{"compound": "SiO2(101) (α-cristobalite, OSiMe3: 2.4 nm⁻², OH: 2.4 nm⁻²)", "system": "Hf atom (in a molecule with no bond to the surface; bonded to 4 N) of intact adsorbed Hf(NEtMe)4, 0.61 nm⁻² coverage", "method": "r2SCAN on r2SCAN+rVV10 geometries", "remark": "one of several forms of this termination", "Bader charge of Hf (ground state) [e]": 2.32, "Bader charge of Hf (with the core hole, counting its charge) [e]": 2.31, "adsorbate's gain of Bader electrons with the core hole (which overstates the charge transfer)": 0.06}
{"compound": "HfSiO4", "space_group": "I41/amd", "system": "B on Si's site next to F on O's site, charge 0, atom: Hf with 7 O at 2.09 to 2.30 Å and 1 F at 2.21 Å, 2.2 Å from the defect", "method": "r2SCAN", "Bader charge of Hf (ground state) [e]": 2.77, "change in the Bader charge of Hf (from the perfect crystal) [e]": 0.03}